crystal; case; method; remark; ⁶⁷Zn quadrupolar coupling constant C_Q [MHz]; EFG asymmetry parameter η
non-crystalline Ga-Zn oxide of metal composition Ga:Zn = 1:5; "Zn atom (with a share of the trapped electrons; neighbours O at 1.99, 2.00 and 2.19 Å; nearest metal Ga at 2.44 Å; 1.75 Å from the defect) at an O vacancy (charge 0; the missing O was bonded to 1 Ga and 3 Zn; nearest metals Ga at 1.6 Å, Zn at 1.7 Å, Zn at 2.6 Å, Zn at 2.8 Å and Ga at 3.2 Å)"; HSE06 on r²SCAN geometries; "such values missed their lab check; a learned potential made the glass"; 26.5; 0.86